First-principles data

SnInMg2Sr (space group I4mm, #107) / PBEsol / computed band gap: 0.0 eV
Ir6TiHfSc4 (space group C2/m, #12), -1% biaxial strain parallel to (100) / HSEsol / computed band gap: 0.0 eV
Al2InSc2N5 (space group C2/m, #12) / HISS / computed band gap: 3.7 eV
Na3TlI4 (space group Cmmm) / PBEsol / computed band gap: 3.0 eV
Au2W (space group Immm, #71) / WC / computed band gap: 0.0 eV
TaNbCo2Si2 (space group P-4m2), -1.5% biaxial strain in the (001) plane / HSE06 (remark: doubtful: the step to a band edge, which was taken from another method's bands, may not hold here) / computed band gap: 1.7 eV
Al2Pd (space group P-62m, #189) / LDA / computed band gap: 0.0 eV
Sn2Rh2Sr (space group I4/mmm, #139), at the lattice parameters of SrAg2Sn2 / rev-vdW-DF2 / computed band gap: 0.0 eV